r²SCAN-D4//ωB97X-D3(BJ) run on gas-phase dissociative ionization e⁻ + SnH(vinyl) → Sn(vinyl)⁺ + H + 2 e⁻ (remark: not checked against measurements) finished: thermochemical reaction threshold ΔE(0 K) = 9.36 eV
PBE0-D3(BJ)//ωB97X-D3(BJ) run on gas-phase ion-pair formation e⁻ + BMe2(AsH3) → BMe2⁻ + AsH3⁺ + e⁻ (remark: not checked against measurements; the neutral has a lower form) finished: thermochemical reaction threshold ΔE(0 K) = 10.43 eV